Se on N's site in beta-Si3N4 [P63/m] (on the N site with 3 Si neighbours at a mean 1.74 Å, net spin 0 μB at charge -1 and 1 μB at charge -2, in a metastable form at charge -1) was studied in DD-r2SCAN (remark: it has rearranged away from the named sites; one charge is never the lowest (negative U); such barriers missed their lab check, and real ones can be far lower), where its Marcus barrier for conduction-band electron capture by the -1 charge state equals 0.16 eV.
Within DFT (r2SCAN), gold replacing hafnium in baddeleyite-type hafnium oxide (net spin 1 μB at charge 0 and 0 μB at charge -1) (remark: one charge is never the lowest (negative U); from an extrapolated curve; such barriers missed their lab check, and real ones can be far lower) is found to have a Marcus barrier for conduction-band electron capture by the 0 charge state of 2.11 eV.
The hydrogen–vacancy complex (H_i–V_Ga) in GaN (gallium nitride) (net spin 1 μB at charge +1 and 2 μB at charge 0) was studied in hybrid DFT (HSE06) (remark: the spin is unsure; may be a broken-symmetry spin state; such barriers missed their lab check, and real ones can be far lower), where its Marcus barrier for hole capture in charge state 0 equals 0.01 eV.
The vacancy–bismuth complex (V_Si–Bi_Si) in Si (silicon) (net spin 2 μB at charge +1 and 1 μB at charge 0) was studied in hybrid DFT (HSE06) (remark: the spin is unsure; may be a broken-symmetry spin state; such barriers missed their lab check, and real ones can be far lower), where its Marcus barrier for hole capture in charge state 0 equals 0.03 eV.
Within DFT (r2SCAN), the vacancy–arsenic complex (V_C–As_Si) in 4H-silicon carbide [#186] (on the hexagonal site of C and the hexagonal site of Si, net spin 0 μB at charge +1 and 1 μB at charge 0) (remark: the carrier changes its orbital on the way; such barriers missed their lab check, and real ones can be far lower) is found to have a Marcus barrier for conduction-band electron capture by the +1 charge state of 0.09 eV, a classical thermal barrier for hole capture from the 1D configuration-coordinate model, starting charge state 0 of 1.22 eV and a Marcus barrier for hole capture in charge state 0 of 0.56 eV.
Within DFT (r2SCAN), antimony replacing silicon in low quartz (silica) (net spin 0 μB at charge +1 and 1 μB at charge 0) (remark: other motions may carry the capture; one vibration describes it poorly; such barriers missed their lab check, and real ones can be far lower) is found to have a Marcus barrier for conduction-band electron capture by the +1 charge state of 0.66 eV.